formula  symmetry  case  theory  remark  result
Al5V (10-10) surface  #182  4.2 Å slab  HSE06  -  theoretical band gap 0.00 eV
ordered CdS0.25Se0.5Te0.25  #38  neutral antisite Te on the S sublattice (Te_{S}), 32-atom supercell, referenced to the pure elements  TM  doubtful: it includes the strain energy of another functional's geometry  energy of formation 0.36 eV
Cu9Ca2Sr  #12  Ag-for-Cu substitution (Ag_{Cu}) (site 2 of 3), 1 in every 27 substituted  PBEsol  -  near-Fermi-level density of states (DOS, window half-width ≈ 0.4 eV) 0.437 states/eV per atom
Cs2NaErCl6  Fm-3m  La substituting for Er, 1 in 4  PBEsol  doubtful: the cells may be in different spin or electronic states, so their differences needn't come from the stated change  substitution energy E_sub -1.08 eV
Sn2Si5  #12  -  HISS  -  theoretical lowest direct bandgap 0.986 eV
AlGaInN2P  #5  -  PBEsol  doubtful: it relaxed to a cell whose proportions differ from the given one's by over 8%  near-Fermi-level density of states (DOS, window half-width ≈ 0.4 eV) 0.072 states/eV per atom; mixing energy relative to Ga2AlN2P and In2AlN2P in the Imm2 structure 3.087 meV atom⁻¹
AuK2Br5  #107  -  r²SCAN  -  atomic volume 33.6 Å3/atom
GaAs  P42/mnm  Sn substituting for As, 1 in 16  vdW-DF-C09  doubtful: it includes the strain energy of another functional's geometry  substitution energy E_sub 1.45 eV